Relaxed structures from a DFT study of these cases:
- the reaction Ga(CF3COO)* + F* + CF3COOH(g) → Ga(CF3COO)2* + HF(g) at a top Ga atom (originally bonded to 5 F) on GaF3(01-12) at its fivefold site
- the reaction Ga(CF3COO)2* + F* → Ga vacancy + GaF(CF3COO)2(g) at a top Ga atom (originally bonded to 5 F) on GaF3(01-12) at its fivefold site
- the reaction Ga* + 3 F* → Ga vacancy + GaF3(g) at a top Ga atom (originally bonded to 5 F) on GaF3(01-12) at its fivefold site
- the reaction Ga* + 3 F* + 2 CF3COOH(g) → Ga vacancy + GaF(CF3COO)2(g) + 2 HF(g) at a top Ga atom (originally bonded to 5 F) on GaF3(01-12) at its fivefold site
- the vacancy left by removing a top Ga atom (originally bonded to 5 F) and 3 F on GaF3(01-12) at its fivefold site
- the etch reaction GaF3(s) + 2 CF3COOH(g) → GaF(CF3COO)2(g) + 2 HF(g) of bulk GaF3 (R-3c)
- a top Ga atom (originally bonded to 5 F) carrying 1 CF3COO (the surface has 1 F fewer) on GaF3(01-12) at its fivefold site
- a top Ga atom (originally bonded to 5 F) carrying 2 CF3COO (the surface has 2 F fewer) on GaF3(01-12) at its fivefold site

They can include metastable forms and reference structures, such as a clean host or a free molecule. Learned potentials proposed many of the starting structures, and made any amorphous part.

A slab (C4F148Ga48O4), relaxed in r2SCAN+rVV10 with the first 56 atoms held:
204
Lattice="14.2072 0 0 0.9766 14.1736 0 0 0 30" pbc="T T F"
F 6.819 0.623 6
F 13.922 0.623 6
F 3.511 4.167 6.001
F 10.614 4.166 6
F 7.306 7.71 6
F 14.411 7.71 6
F 3.999 11.253 6
F 11.103 11.253 6
F 2.131 0.551 7.268
F 9.235 0.551 7.268
F 4.355 1.89 7.332
F 11.459 1.89 7.331
F 5.927 4.095 7.269
F 13.031 4.095 7.268
F 1.047 5.433 7.332
F 8.151 5.433 7.331
F 2.62 7.638 7.269
F 9.723 7.638 7.268
F 4.843 8.977 7.332
F 11.947 8.977 7.331
F 6.415 11.182 7.269
F 13.519 11.181 7.269
F 1.536 12.52 7.332
F 8.639 12.52 7.331
Ga 0.254 0.226 7.605
Ga 7.357 0.226 7.605
Ga 4.05 3.77 7.606
Ga 11.153 3.77 7.605
Ga 0.742 7.313 7.606
Ga 7.846 7.313 7.605
Ga 4.538 10.857 7.606
Ga 11.642 10.857 7.605
Ga 3.792 0.278 8.02
Ga 10.896 0.278 8.02
Ga 0.484 3.821 8.02
Ga 7.588 3.821 8.02
Ga 4.28 7.365 8.02
Ga 11.384 7.365 8.02
Ga 0.973 10.908 8.02
Ga 8.076 10.908 8.02
F 7.137 2.047 8.249
F 14.241 2.047 8.249
F 2.252 3.317 8.225
F 9.355 3.317 8.225
F 3.829 5.591 8.25
F 10.933 5.591 8.249
F 6.048 6.86 8.226
F 13.151 6.86 8.225
F 7.626 9.134 8.249
F 14.729 9.134 8.25
F 2.74 10.403 8.226
F 9.844 10.403 8.225
F 4.318 12.678 8.249
F 11.421 12.678 8.249
F 6.536 13.947 8.225
F 13.639 13.947 8.225
F 4.576 3.446 9.462
F 11.676 3.432 9.459
F 1.231 7.021 9.507
F 8.359 6.988 9.462
F 5.069 10.538 9.464
F 12.142 10.559 9.493
F 1.76 14.073 9.461
F 8.855 14.079 9.469
F 3.422 0.885 9.709
F 10.525 0.863 9.716
F 7.211 4.418 9.711
F 14.296 4.436 9.695
F 3.906 7.968 9.71
F 11.012 7.969 9.701
F 7.723 11.508 9.716
F 14.816 11.516 9.706
F 1.01 2.243 10.833
F 2.461 4.432 10.841
F 11.902 5.77 10.837
F 2.964 11.525 10.848
F 5.775 0.895 10.867
F 12.878 0.88 10.855
F 8.116 2.242 10.88
F 9.562 4.421 10.86
F 4.817 5.79 10.876
F 6.249 7.974 10.857
F 13.369 7.978 10.932
F 1.521 9.316 10.911
F 8.601 9.328 10.878
F 10.067 11.532 10.921
F 5.303 12.885 10.872
F 12.411 12.861 10.915
Ga 0.473 0.468 11.208
Ga 7.579 0.463 11.224
Ga 4.266 4.018 11.207
Ga 11.368 4 11.206
Ga 8.052 7.553 11.214
Ga 4.765 11.104 11.214
Ga 0.957 7.559 11.312
Ga 11.868 11.083 11.29
Ga 0.713 4.016 11.435
Ga 4.032 0.483 11.476
Ga 11.136 0.46 11.486
Ga 7.819 4.015 11.48
Ga 11.605 7.543 11.457
Ga 4.508 7.568 11.479
Ga 1.218 11.099 11.46
Ga 8.322 11.103 11.492
F 2.221 0.075 11.831
F 9.325 0.054 11.842
F 3.732 2.312 11.836
F 10.84 2.293 11.831
F 6.009 3.598 11.832
F 13.118 3.597 11.827
F 0.407 5.825 11.84
F 7.517 5.841 11.838
F 2.719 7.116 11.835
F 9.792 7.113 11.798
F 4.227 9.399 11.839
F 11.29 9.36 11.817
F 13.638 10.639 11.804
F 6.508 10.69 11.831
F 0.935 12.93 11.835
F 8.011 12.933 11.846
F 0.107 1.148 12.971
F 7.217 1.101 12.995
F 11.009 4.62 12.983
F 3.887 4.65 12.978
F 7.662 8.179 12.982
F 4.419 11.755 12.985
F 0.678 8.151 13.133
F 11.593 11.662 13.078
F 4.565 0.159 13.24
F 11.701 0.152 13.237
F 1.247 3.606 13.181
F 8.359 3.68 13.238
F 12.118 7.092 13.181
F 5.012 7.236 13.25
F 1.83 10.744 13.198
F 8.846 10.744 13.246
F 12.416 9.415 14.239
F 1.534 5.931 14.272
F 13.975 11.776 14.25
F 6.284 4.612 14.435
F 10.028 8.093 14.358
F 2.128 13.172 14.365
F 9.602 1.012 14.487
F 2.504 1.127 14.458
F 11.977 2.434 14.464
F 4.888 2.469 14.494
F 8.639 5.977 14.509
F 2.936 8.218 14.499
F 5.352 9.543 14.481
F 6.797 11.652 14.505
F 9.158 13.062 14.47
F 13.386 4.557 14.593
Ga 7.8 0.677 14.678
Ga 0.712 0.787 14.654
Ga 11.549 4.207 14.676
Ga 4.498 4.267 14.655
Ga 8.236 7.778 14.672
Ga 4.997 11.347 14.674
Ga 12.236 11.215 14.81
Ga 1.191 7.723 14.911
Ga 1.515 11.45 14.943
Ga 1.02 4.263 14.971
Ga 11.816 7.742 14.977
Ga 11.414 0.636 15.095
Ga 4.305 0.698 15.097
Ga 8.071 4.209 15.099
Ga 4.734 7.803 15.101
Ga 8.646 11.284 15.108
F 2.842 3.805 15.344
F 13.633 7.258 15.314
F 10.477 10.843 15.348
F 3.319 10.906 15.326
F 6.146 0.24 15.373
F 13.318 0.296 15.38
F 7.612 2.36 15.419
F 9.913 3.746 15.378
F 4.279 5.93 15.431
F 11.362 5.881 15.405
F 6.591 7.332 15.363
F 4.802 13.026 15.422
F 11.992 12.985 15.419
F 0.555 2.473 15.46
F 8.132 9.438 15.456
O 0.733 9.61 15.615
O 13.092 10.589 16.475
F 11.484 8.29 16.602
C 14.143 9.965 16.597
F 1.235 12.015 16.592
F 3.927 1.255 16.702
F 11.112 1.258 16.694
F 7.69 4.747 16.711
O 0.895 4.946 16.738
O 1.689 7.071 16.667
F 4.446 8.342 16.731
F 8.286 11.86 16.711
C 1.409 5.991 17.224
C 14.559 9.583 18.041
F 1.67 9.539 18.149
F 14.049 8.368 18.315
C 1.746 5.868 18.733
F 2.603 4.854 18.889
F 14.066 10.453 18.903
F 2.292 6.973 19.207
F 0.63 5.597 19.412
